Calculated properties

a mean-field microkinetic model on optB88-vdW//rev-vdW-DF2 (worse than guessing on published processes) gives thermal ALD growth of tungsten on the W(110) surface from sequential pulses of W((CH3)3CN)2(N(CH3)2)2 and then (CH3)3CNH2 (doses: 10 Pa for 2 s then 100 Pa for 10 s, with 5 s purges) (remark: this model missed its lab check; the model has no sink for the precursor's carbon, so any that stays limits growth; no growth of W, with solid C favoured; that may be false, as this functional puts deposition too far uphill) a net W growth per cycle (100 °C) of 0.00 atoms/nm² and a net W growth per cycle (200 °C) of 0.00 atoms/nm².